In<sub>2</sub>Ga<sub>2</sub>SSe<sub>3</sub>, free-standing 2D crystal, ε<sub>biax</sub> = +1.5% in plane / GGA-PBE (remark: doubtful) / ionization potential (IP): 5.9 eV
YSc<sub>4</sub>InN<sub>6</sub> (#8), [010], [001] shear strain component = +2.4% / GGA-PBE / calculated minimum direct band gap: 0.975 eV
PZO (PbZrO<sub>3</sub>) (#99) / GGA-PBEsol (remark: doubtful) / mass density: 7.977 g cm⁻³ / c-axis length: 4.254 angstrom; vs measured: PbZrO3 (Pbam): density = 8.3 g/cm³
L12 Pt<sub>3</sub>In (#221), (111)-plane biaxial strain: -0.8% / LDA / total density of states (TDOS) at E<sub>F</sub>: 0.778 states/eV per atom / average v<sub>F</sub>: 3.945 10⁵ m/s / strain-induced change in total energy: 2.540 meV per atom / mean in-plane normal stress in the tension-positive convention: -3.317 GPa
BaPbSn<sub>2</sub>O<sub>6</sub> (#123) / GGA-PBEsol / electron effective mass m*: 0.23 m_e
zirconium germanate (ZrGeO<sub>4</sub>) (#65) / PET-OMat-S (machine-learned potential) / Hill shear modulus: 97.32 GPa / polycrystalline Young's modulus (Hill): 250.6 GPa / isotropic Poisson ratio (VRH): 0.287 / polycrystalline longitudinal sound velocity: 7.699 km/s / transverse wave speed c<sub>T</sub> in a polycrystalline solid: 4.206 km/s / elastic-constant Debye temperature T<sub>D</sub>: 619.4 K
Ti<sub>2</sub>TaNbAl<sub>12</sub> (#47), uniaxial strain ε = +1% along [100] / r²SCAN / N(E) within ~0.4 eV of E<sub>F</sub>: 0.290 states/eV per atom / strain-induced change in total energy: 0.957 meV per atom / stress along the uniaxial loading direction (positive for tension): 1.982 GPa
beta-quartz silicon dioxide, uniaxial strain ε = +2.4% along [1-100] / GGA-PBE / strain-induced change in total energy: 3.165 meV per atom / stress along the uniaxial loading direction (positive for tension): 3.148 GPa